## CrFe2Ni5 (I4/mmm)
r2SCAN results
remark: doubtful: it relaxed to a cell whose proportions differ from the given one's by over 8%
D(E) averaged from about 0.2 eV below to about 0.2 eV above EF: 0.674 states/eV per atom
spin polarization around the Fermi energy: -19.10 %
Voigt–Reuss–Hill shear modulus: 81.35 GPa
Hill-averaged Young's modulus: 211.6 GPa
stiffness matrix element C11: 299.1 GPa
stiffness matrix element C12: 58.36 GPa

## HfTa2Se4 (C2/m)
HSE06 results
D(E) averaged from about 0.2 eV below to about 0.2 eV above EF: 0.307 states/eV per atom

## La3Pt3InGaSn (Pm), under biaxial strain of -4.5% in the (100) plane, other dimensions fixed
HSE06 results
D(E) averaged from about 0.2 eV below to about 0.2 eV above EF: 0.470 states/eV per atom
E_strain: 77.65 meV/atom
average in-plane stress (tensile positive): -13.44 GPa

## NbCr3C4 (Fmm2)
PBEsol results
D(E) averaged from about 0.2 eV below to about 0.2 eV above EF: 0.426 states/eV per atom

## Ca3Ga4Si2 (C2/m), ε_[100] = -2%, uniaxial
PBEsol results
D(E) averaged from about 0.2 eV below to about 0.2 eV above EF: 0.309 states/eV per atom
E_strain: 2.612 meV/atom
stress along the uniaxial loading direction (positive for tension): -1.824 GPa

## BaAgAl6 (P4/mmm)
r2SCAN results
D(E) averaged from about 0.2 eV below to about 0.2 eV above EF: 0.273 states/eV per atom

## TiSi (titanium monosilicide) (Pm-3m)
MS2 results
D(E) averaged from about 0.2 eV below to about 0.2 eV above EF: 1.412 states/eV per atom
⟨vF⟩: 2.591 10⁵ m/s

## Co2MnNi6 (C2/m)
MS-B86bl results
D(E) averaged from about 0.2 eV below to about 0.2 eV above EF: 0.752 states/eV per atom
spin polarization around the Fermi energy: -57.41 %
largest single-site spin moment (m_max): 3.407 μB

## HfZrPt2Pd4 (P4/mmm)
TM results
D(E) averaged from about 0.2 eV below to about 0.2 eV above EF: 0.260 states/eV per atom

## ErRu2GaC (Cmcm)
PBEsol results
D(E) averaged from about 0.2 eV below to about 0.2 eV above EF: 1.966 states/eV per atom
spin polarization around the Fermi energy: -61.13 %
largest single-site spin moment (m_max): 2.578 μB

## FeBr4 (I-42m)
r2SCAN+rVV10 results
D(E) averaged from about 0.2 eV below to about 0.2 eV above EF: 0.803 states/eV per atom
spin polarization around the Fermi energy: 95.86 %
largest single-site spin moment (m_max): 3.547 μB

## PtAgCuAl (Pmmm)
HSE06 results
D(E) averaged from about 0.2 eV below to about 0.2 eV above EF: 0.267 states/eV per atom
⟨vF⟩: 9.826 10⁵ m/s

## V3B2 (P4/mbm), +0.8% (001) biaxial strain
LDA results
D(E) averaged from about 0.2 eV below to about 0.2 eV above EF: 0.390 states/eV per atom

## CoNi3S4 (P-43m)
r2SCAN results
D(E) averaged from about 0.2 eV below to about 0.2 eV above EF: 0.585 states/eV per atom
spin polarization around the Fermi energy: 51.67 %
largest single-site spin moment (m_max): 1.455 μB

## CaLaIrZn (Amm2), ε_[001] = -1.5%, uniaxial
HSE06 results
D(E) averaged from about 0.2 eV below to about 0.2 eV above EF: 0.505 states/eV per atom
⟨vF⟩: 4.278 10⁵ m/s
E_strain: 0.947 meV/atom
stress along the uniaxial loading direction (positive for tension): -0.841 GPa

## Ba4MgAgSn4 (Cm), +6.75% shear strain between [100] and [010]
PBEsol results
D(E) averaged from about 0.2 eV below to about 0.2 eV above EF: 0.470 states/eV per atom
E_strain: 9.744 meV/atom
shear stress: 1.383 GPa